DFT results

Task: estimate the MACE-MPA-0 (machine-learned potential) result for a neutral Nb-on-W antisite defect (NbW) in Nb1 Te4 W1 (P-6m2) (24-atom simulation cell, with respect to the elemental phases) (remark: doubtful: it includes the strain energy of another functional's geometry).
Answer: defect formation energy -0.9 eV

Q: What does DFT-PBE give for LuLi<sub>2</sub>Cl<sub>5</sub> (I4/m, tetragonal)?
A: The computed smallest direct gap is 4.972 eV.

In experiments on NiCoFe (Fm-3m), the Poisson's ratio is 0.35 (polycrystal).
Task: estimate the SevenNet-0 (machine-learned potential) result for NiCoFe (I4mm, tetragonal) (remark: doubtful: it relaxed to a cell whose proportions differ from the given one's by over 8%).
Answer: elastic constant C44 65.66 GPa and Poisson's ratio (Hill average) 0.197

Q: What does rSCAN give for a neutral vacant S site (Va<sub>S</sub>) (site 3 of 3) in Pb<sub>6</sub>S<sub>5</sub>Se (P2/m, monoclinic) (relative to the pure elements, supercell of 24 atoms) (remark: doubtful: it includes the strain energy of another functional's geometry)?
A: The defect formation energy is 2.6 eV.

Q: What does PET-OMAD-S (machine-learned potential) give for the (010) face of MoW (Cmmm, orthorhombic) (11.1 Å thick film)?
A: The surface energy is 3.2 J/m2.

Q: What does DFT-PBEsol give for KRbSr6 (P-6m2)?
A: The density of states within about 0.4 eV of the Fermi level is 1.159 states/eV per atom.

Task: estimate the DFT-PBEsol result for Si on the Al site (Si<sub>Al</sub>) (site 1 of 2) in AlInN<sub>2</sub> (P3m1, trigonal) (25% Si-doped).
Answer: lattice constant a 3.300 Å, lattice constant c 10.89 Å, mean distance from the doped site to its 4 nearest neighbours 1.908 Å and change in volume per atom -0.263 %

Q: What does DFT-r2SCAN give for SnTiSrBaO<sub>6</sub> (Pmm2, orthorhombic)?
A: The computed band gap is 3.5 eV.